low-density amorphous InGaZnO4 (5.24 g/cm³), Zn atom (neighbours O at 1.89, 1.95, 1.97 and 2.03 Å; nearest metal Ga at 2.88 Å; 3.46 Å from the defect) at an O vacancy (charge +2; the missing O was bonded to 2 Ga and 1 Zn; nearest metals Ga at 2.2 Å, Zn at 2.3 Å, Ga at 2.6 Å, Zn at 3.0 Å and Ga at 3.3 Å)
functional: r²SCAN ΔSCF
remark: not checked against measurements; a learned potential made the glass; the structure isn't a minimum in HSE06; includes a lasting rearrangement of the glass; without the cell's charged background, about 0.2 eV higher per unit of positive charge
core-electron binding energy shift ΔCEBE of Zn 2p from the Zn mean in the defect-free film: -0.34 eV

aqueous [BF2(OH)2]⁻, tetrahedral, singlet
functional: ωB97M-V/SMD//B3LYP-D4 with no outer waters
intrinsic atomic orbital (IAO) charge of the B atom: 1.02 e
average IAO charge per F ligand: -0.55 e
average intrinsic atomic orbital (IAO) charge per OH ligand: -0.46 e
intrinsic atomic orbital (IAO) charge of the most positive hydrogen: 0.394 e

InP(001) 2×2 surface under H coverage, neutral Si atom on P's site, every dimer bearing a single H, lateral cell area of 1.39 nm²
functional: r²SCAN+rVV10
mean length of the Si atom's bonds to the host (in the top atomic layer (a covered site)): 2.53 Å
mean length of the Si atom's bonds to the host (in the top atomic layer (a threefold site next to one anion)): 2.49 Å
mean Si–host bond length with Si two atomic layers below the topmost layer: 2.59 Å
mean length of the Si atom's bonds to the host (in the fifth atomic layer): 2.54 Å
mean length of the Si atom's bonds to the host (in the seventh atomic layer): 2.55 Å
mean length of the Si atom's bonds to the host (in the ninth atomic layer): 2.54 Å

baddeleyite (ZrO2), Te on the O site (Te_O), at the O site with 3 Zr neighbors (average distance 2.09 Å), spin moment 0 μB in the 0 charge state and 1 μB in the -1 charge state
functional: DD-r²SCAN + one-dimensional multiphonon theory with HSE06 coupling
remark: from an extrapolated curve; near or past the s-wave limit, so it only shows fast capture; such values missed their lab check badly, and real capture can be far faster
direct nonradiative multiphonon electron capture cross section at T = 300 K, initial charge state 0: 8.5e-14 cm²